Computed values

## Sr2CaMg3 in P4/mmm, (110) surface, 8.6 Å film
HSEsol results
mean density of states in a window of roughly ±0.2 eV centred on E_F: 0.784 states/eV per atom

## YZrBi in P4/nmm
DFT-PBEsol results
mean density of states in a window of roughly ±0.2 eV centred on E_F: 0.888 states/eV per atom

## ZrTe2 (zirconium(IV) telluride) in P63mc, 2D form, 2 ML
SOGGA results
mean density of states in a window of roughly ±0.2 eV centred on E_F: 0.321 states/eV per atom

## Ba3Ag5(010) in Cmcm, d_slab = 11.6 Å
DFT-PBEsol results
remark: doubtful
mean density of states in a window of roughly ±0.2 eV centred on E_F: 0.515 states/eV per atom

## CePtIn in P-62m
DFT-PBEsol results
mean density of states in a window of roughly ±0.2 eV centred on E_F: 2.311 states/eV per atom

## MgScAu2 in Fm-3m
DFT (LDA) results
mean density of states in a window of roughly ±0.2 eV centred on E_F: 0.530 states/eV per atom
Fermi velocity averaged over the Fermi surface: 7.051 10⁵ m/s

## CoNiSn4(11-20) in R-3m, d_slab = 8.7 Å
DFT (r2SCAN) results
remark: doubtful
mean density of states in a window of roughly ±0.2 eV centred on E_F: 0.700 states/eV per atom

## Sc2SbSe(001) in Pmmn, d_slab = 6.9 Å
DFT-PBEsol results
mean density of states in a window of roughly ±0.2 eV centred on E_F: 0.555 states/eV per atom

## Cu3Al5(100) in C2/m, d_slab = 13.9 Å
DFT-PBEsol results
remark: doubtful
mean density of states in a window of roughly ±0.2 eV centred on E_F: 0.363 states/eV per atom

## TaRh3, (111) slab, thickness ~11 Å, Co replacing the outermost Rh atoms
DFT (r2SCAN) results
mean density of states in a window of roughly ±0.2 eV centred on E_F: 0.676 states/eV per atom
spin polarisation near the Fermi level: -53.95 %
maximum local spin moment: 1.755 μB

## Co2Sb3(10-11) in R-3c, d_slab = 7.9 Å
v2-sregTM results
mean density of states in a window of roughly ±0.2 eV centred on E_F: 0.907 states/eV per atom

## Ti3MnPd4(110) in P4/mmm, d_slab = 4.4 Å
DFT-PBEsol results
remark: doubtful
mean density of states in a window of roughly ±0.2 eV centred on E_F: 0.996 states/eV per atom
spin polarisation near the Fermi level: -24.17 %
maximum local spin moment: 1.852 μB